First-principles data

Q: What does r²SCAN+rVV10 give for Ge₃Te₄ in P2₁2₁2₁, #19?
A: The volume is 30.7 Å³ per atom.

Task: estimate the HSE06+D3 result for ordered ZrSe₁.₅S₁.₅ in Pm, #6.
Answer: volume 21.5 Å³ per atom

Task: estimate the r²SCAN result for ordered Ta₁.₅Nb₀.₅Co in Fmm2, #42.
Answer: volume 15.3 Å³ per atom

Task: estimate the HSE06 result for Si₅₃C in F-43m, #216.
Answer: volume 19.7 Å³ per atom

Q: What does r²SCAN+rVV10 give for ordered EuCd₀.₅Zn₀.₅ in P4/mmm, #123?
A: The volume is 27.0 Å³ per atom.

Q: What does r²SCAN give for the Mg-Au-Sn compound Mg₃Au₂Sn in P-3m1, #164?
A: The volume is 19.2 Å³ per atom.

Q: What does r²SCAN+rVV10 give for the Sc-Tc-Ag compound Sc₂TcAg in P4/mmm, #123?
A: The volume is 18.1 Å³ per atom.

Task: estimate the r²SCAN+U result for FeBaTeO₆ in P312, #149.
Answer: volume 14.9 Å³ per atom

Q: What does r²SCAN give for the vanadium rhodium silicide V₂Rh₅Si in Pbam, #55?
A: The volume is 13.3 Å³ per atom.

Task: estimate the r²SCAN result for TaPt2Be in P4/mmm.
Answer: volume 13.7 Å³ per atom

Task: estimate the r²SCAN result for the W-Rh-Ir compound W₂₃Rh₄₈Ir in Pm, #6.
Answer: volume 14.3 Å³ per atom

Q: What does GGA-PBEsol give for the lanthanum rhodium germanide LaRhGe₃ in I4mm, #107?
A: The volume is 19.4 Å³ per atom.